Simulation summary

Al (110)/InP (110) stack by r2SCAN+rVV10 => shortest distance across 2.35 Å, interface dipole -0.44 eV
NiGe (001) on top of CaO (100) by r2SCAN+rVV10 with HSE06 band edges (remark: this method failed a lab check: a barrier's change between two metals on one substrate) => electron barrier 2.29 eV, hole barrier 3.02 eV